First-principles data

Within r2SCAN ΔSCF on HSE06 geometries, a Si atom (bonded to 1 H at 1.46 Å and 3 O at 1.63 to 1.65 Å; bonded to the added H; 1.9 Å into the amorphous SiO2 from the interface) at a regular Si-Si bond with added H (charge -1; 0.5 Å into the Si from the interface) in a stack of (001)Si/SiO2 structure (model no. 3) (remark: atoms' shifts narrowly missed their lab check; one small model of the interface; the passivant doesn't stay bonded at the defect; the named bond stays whole, and another breaks; the frozen core made Si's shifts 12% too large in test molecules; includes this model's interface dipole) is found to have a Si 2p core-level binding-energy shift ΔEB from the average peak position inside the pristine silicon of 2.68 eV.